DFT results

Calculations on the reaction O-[C3H9Si]* + AlEt3 → O-AlEt2* + [C3H9Si]Et (AlEt3 = triethylaluminium) at a full inhibitor layer of (dimethylamino)trimethylsilane (bound by SiMe3(NMe2) + H* → SiC3H9* + C2H7N; 2.8 per nm²), less one molecule per cell, on amorphous SiO2 with 4.1 OH/nm² (1.45 nm² cell) with ωB97M-V//r²SCAN+rVV10 (remark: not checked against measurements; one patch of a glass that a learned potential made; the slab has a lower form) yield a transition-state level, with the zero of energy at the separated reactants of 1.10 eV, a ΔE‡ (from the adsorbed state) of 2.25 eV, a reaction energy from the separated reactants to the adsorbed products of -1.42 eV and a ΔE, separated reactants → separated products of -1.05 eV.